First-principles data

With RPBE ΔSCF on r2SCAN+rVV10 geometries, we obtain for a B atom (bonded to 3 H, and to Si and 2 Ni of the surface) of intact adsorbed BH3 on clean (010) face of orthorhombic NiSi (Pnma, shortest axis b) (coverage 0.89 per nm²) (remark: its lab check passed, but had no case like this; the thin slab distorts; the surface is metastable, as it has a lower form) a binding energy of the B 1s photoemission line (zero at the Fermi level, calibrated using one measured line) of 189.03 eV.